{"formula": "amorphous multicomponent oxide with In, Ga and Zn cations in a mole ratio of 1:1:2", "case": "In atom (bonded to 5 O; 3.91 Å from the defect) at interstitial H (charge -1; as H on metal; nearest metals Zn at 1.6 Å, Zn at 1.9 Å, Zn at 2.6 Å, Ga at 2.8 Å and Zn at 3.2 Å)", "xc": "DFT-r2SCAN", "remark": "such values missed their lab check, which had only other elements; a learned potential made the glass; usually not the lowest form at this charge", "quadrupole coupling C_Q of ¹¹⁵In [MHz]": -115, "field-gradient asymmetry η": 0.29}